Simulation summary

InGaZnO4 in a low-density amorphous state at 5.53 g/cm³, In atom (with a share of the trapped electrons; neighbours O at 2.21, 2.25, 2.30, 2.39 and 2.42 Å; nearest metal In at 2.87 Å; 2.76 Å from the defect) at interstitial H (charge -1; as a hydroxyl; nearest metals Ga at 2.3 Å, Zn at 2.6 Å, In at 2.8 Å, In at 2.8 Å and Zn at 2.9 Å) by LAK ΔSCF on r2SCAN geometries (remark: not checked against measurements; a learned potential made the glass; it may ionize in a larger cell; metals trap two of the electrons, and in HSE06 such forms are almost never as stable as charge +1; includes a lasting rearrangement of the glass; without the cell's charged background, about 0.2 eV higher per unit of positive charge) -> In 3d core-level binding energy shift relative to the In average in the defect-free film -0.66 eV